hybrid DFT (HSE06) gives a substitutional Nb impurity at the Al site (Nb_Al) in alpha-Al2O3 (charge +1, spin 1/2, about C1 symmetry, nucleus: Al with 6 O at 1.84 to 1.98 Å, 3.29 Å from the atom with the most spin) an aluminum-27 nuclear quadrupole coupling eQV_zz/h of 2.33 MHz, a ηQ of 0.61, an atomic spin population (Voronoi partitioning) of 0.005 electrons, a s-orbital spin population in the atom's PAW sphere of 0.002 electrons, a spin-up minus spin-down p occupation in the atom's PAW sphere of 0.002 electrons and an integrated d spin density inside the atomic PAW sphere of 0.001 electrons.
transition-state theory on r²SCAN+rVV10 predicts that the reaction CH3* + H* → CH4(g) (recombinative desorption) at two bonded surface atoms (Ga-CH3 and N-H) on otherwise clean GaN(10-10), with one Si atom in the nearest like top site that isn't bonded to the site (1.32 nm² cell) (remark: this method missed its lab check on barriers) has a common logarithm of the reaction rate constant over the barrier (s⁻¹) at T = 700 °C of 1.5, a common logarithm of the reaction rate constant over the barrier (s⁻¹) at T = 900 °C of 3.5 and a common logarithm of the reaction rate constant over the barrier (s⁻¹) at T = 1100 °C of 4.9.